First-principles data

Within r2SCAN on HSE06 geometries, Y on Al's site next to Zn on Al's site in alpha-Al2O3 (R-3c) (charge +2, spin 3/2, about C1 symmetry, nucleus: O with 3 Al at 1.91 to 2.13 Å, with the most spin) (remark: the ground state is unsure) is found to have a CQ(¹⁷O) of -9.67 MHz and a spin-up minus spin-down electron count in the atom's Voronoi cell of 0.616 electrons. Within HSE06 on r2SCAN geometries, an O atom (bonded to 3 Ga at 1.83 to 1.91 Å) in amorphous Ga2O3 (defect-free, melt-quenched sample 7) (remark: such values missed their lab check; a learned potential made the glass) is found to have a nuclear quadrupole coupling constant C_Q of ¹⁷O of 5.21 MHz.